* fluorinated m-HfO2(-111) at a coverage of 18.3 F atoms nm⁻², surface Hf atom (bonded to 3 O and 4 F, and to As of the adsorbate; 2.1 Å below the adsorbate-free surface's top heavy atom) beside intact adsorbed AsH3, coverage 0.76 per nm²: r²SCAN on r²SCAN+rVV10 geometries (remark: the surface is metastable, as it has a lower form; a bond of the surface opens) ground-state partial charge on Hf from Bader analysis 2.67 e, Q_Bader of Hf (final state, incl. core-hole charge) 2.79 e